{"compound": "WCoIr2", "space_group": "No. 63", "system": "neutral missing cobalt atom", "method": "r²SCAN", "ΔM_tot per vacancy [μB]": 2.51}
{"compound": "K2BiPaO6", "space_group": "No. 221", "system": "neutral missing oxygen atom", "method": "r²SCAN", "ΔM_tot per vacancy [μB]": 0.00}
{"compound": "Ba2AgAsS", "space_group": "No. 194", "system": "neutral missing silver atom", "method": "r²SCAN+rVV10", "ΔM_tot per vacancy [μB]": 0.00}
{"compound": "Mg2GeTe4", "space_group": "Pnma", "system": "neutral Ge vacancy", "method": "r²SCAN+rVV10", "ΔM_tot per vacancy [μB]": 0.00}
{"compound": "BaV10O17", "space_group": "No. 15", "system": "neutral missing vanadium atom", "method": "r²SCAN+U", "ΔM_tot per vacancy [μB]": 1}
{"compound": "SrGeO3", "space_group": "Pm-3m", "system": "neutral O vacancy", "method": "r²SCAN", "ΔM_tot per vacancy [μB]": 0.00}
{"compound": "Cu2Ti3Ta2O13", "space_group": "No. 15", "system": "neutral missing oxygen atom", "method": "r²SCAN+U", "ΔM_tot per vacancy [μB]": 0.00}
{"compound": "Ca3VO4", "space_group": "No. 139", "system": "neutral missing vanadium atom", "method": "r²SCAN+U", "ΔM_tot per vacancy [μB]": 1}
{"compound": "BaGeN2", "space_group": "No. 64", "system": "neutral missing germanium atom", "method": "r²SCAN", "ΔM_tot per vacancy [μB]": 0.00}
{"compound": "TlNbO4", "space_group": "P2/c", "system": "neutral O vacancy", "method": "PBE0", "ΔM_tot per vacancy [μB]": 0.00}
{"compound": "Pt8Al", "space_group": "No. 139", "system": "neutral missing platinum atom", "method": "r²SCAN", "ΔM_tot per vacancy [μB]": 0.00}
{"compound": "Cd2TeSe", "space_group": "No. 115", "system": "neutral missing selenium atom", "method": "r²SCAN+rVV10", "ΔM_tot per vacancy [μB]": 0.00}